Calculated properties

Ag1 Cu3 Pd2 (#123), (101) slab, 8.5 Å thin film by HSE06 hybrid DFT -> density of states within about 0.2 eV of the Fermi level 0.203 states/eV per atom
manganese ditelluride (#164), free-standing 2D crystal, 3 monolayers by HSE06 hybrid DFT -> density of states within about 0.2 eV of the Fermi level 0.344 states/eV per atom, spin polarisation near the Fermi level 62.54 %, largest spin moment on one atom 4.085 μB
Ag3 Au3 Mg2 (#71), (100) slab, 9.6 Å thin film by optB88-vdW (remark: doubtful) -> density of states within about 0.2 eV of the Fermi level 0.324 states/eV per atom
Mg1 Ni1 Sc1, (001)-oriented slab, approximately 8 Å thick, indexed in the ordered unit cell, with In on the outermost Mg sites by r2SCAN meta-GGA -> density of states within about 0.2 eV of the Fermi level 0.555 states/eV per atom
Mn1 N3 Sr3 (#176), (0001) slab, 5.2 Å thin film by r2SCAN meta-GGA -> density of states within about 0.2 eV of the Fermi level 0.470 states/eV per atom, spin polarisation near the Fermi level 98.62 %, largest spin moment on one atom 0.552 μB
YPtAg (Cmcm), (010) surface, 9.5 Å film by r2SCAN meta-GGA -> density of states within about 0.2 eV of the Fermi level 0.431 states/eV per atom
Ga1 O1 Ti3 (#63) by SG4 -> density of states within about 0.2 eV of the Fermi level 0.678 states/eV per atom
S1 Sc2 (#194), (101̄0) slab, 5.9 Å thin film by DFT (PBEsol) -> density of states within about 0.2 eV of the Fermi level 1.240 states/eV per atom
Pt3Ni (R-3m), (11-20) surface, 5.4 Å film by HSE03 -> density of states within about 0.2 eV of the Fermi level 0.520 states/eV per atom, spin polarisation near the Fermi level -34.02 %, largest spin moment on one atom 1.440 μB
Al4 Ge2 La2 Ni1 (#139), (101) slab, 16.6 Å thin film by DFT (PBEsol) -> density of states within about 0.2 eV of the Fermi level 0.451 states/eV per atom
Cd1 Sn3 Te4 (#123), (110) slab, 12.4 Å thin film by TASK (remark: doubtful) -> density of states within about 0.2 eV of the Fermi level 0.040 states/eV per atom
Ge2 Hf2 Nb1 Ta1 (#71) by r²SCAN+SOC -> density of states within about 0.2 eV of the Fermi level 0.427 states/eV per atom
La3 Rh1 Se2, (001)-oriented slab, around 9 Å in thickness, indices relative to the ordered structure's axes by DFT (PBEsol) -> density of states within about 0.2 eV of the Fermi level 0.806 states/eV per atom
Cr4 Mo1 (#87) by WC -> density of states within about 0.2 eV of the Fermi level 0.740 states/eV per atom
Co1 Sn4 (#68), (110) slab, 10.9 Å thin film by HSE06 hybrid DFT -> density of states within about 0.2 eV of the Fermi level 0.308 states/eV per atom
Au2 Ga1 Sb1 (#122), (110) slab, 11.2 Å thin film by r2SCAN meta-GGA -> density of states within about 0.2 eV of the Fermi level 0.372 states/eV per atom